Computed values

Crystal  Space group  System  Functional  Remark  Ordinary weak-field Hall coefficient at 295 K (negative if electron-like) [×10⁻¹⁰ m³/C]
Li2PtSb  F-43m, cubic  r2SCAN structure  r2SCAN + Boltzmann transport with a constant relaxation time  this method missed its lab check on Hall coefficients for a constant mean free path  2.27